First-principles data

According to r2SCAN, Pr3HfAs2F7 (R3m) has an optical dielectric constant of 8.12, a lowest optical phonon frequency of 44 cm-1, a highest optical phonon frequency for q → 0 including the nonanalytic term of 475 cm-1, a greatest of the three principal refractive indices of 3.17 and a largest principal component of the Born dynamical charge on hafnium of 7.33 e.